Calculated properties

| formula | system | theory | remark | result |
|---|---|---|---|---|
| hexagonal BN | P_B defect | HSE | - | E_ZPL (electron capture, initial charge +1) 3.92 eV; lattice reorganization energy λ (e⁻ capture, initial q = +1) 1.03 eV; average phonon energy ⟨ħω⟩ for electron trapping at a defect of charge +1 100 meV; lower bound to the Huang-Rhys S factor for electron capture at a centre in charge state +1 10.3; classical barrier height Eb for radiationless electron capture at defect charge +1 2.02 eV; PL band maximum ħω_max for radiative capture of a CBM electron in charge state +1 2.89 eV |
| amorphous SiO2 with 4.1 OH per nm² | reaction O-[C3H9Si]* + Hf(NEtMe)4 → O-Hf(NEtMe)3* + [C3H9Si]NEtMe (Hf(NEtMe)4 = tetrakis(ethylmethylamido)hafnium) at a full inhibitor layer of (dimethylamino)trimethylsilane (bound by SiMe3(NMe2) + H* → SiC3H9* + C2H7N; 2.8 per nm²), 1.45 nm² cell, gas at 10 Pa | transition-state theory on optB88-vdW//r2SCAN+rVV10 | not checked against measurements; a higher saddle may lie on the way; from a constrained structure, not a true saddle; one patch of a glass that a learned potential made; the slab has a lower form; with estimated vibrations | log10(r_net / s⁻¹) per site at 150 °C, competing reactions neglected -28.6; log10(r_net / s⁻¹) per site at 250 °C, competing reactions neglected -24.7; log10(r_net / s⁻¹) per site at 350 °C, competing reactions neglected -21.9 |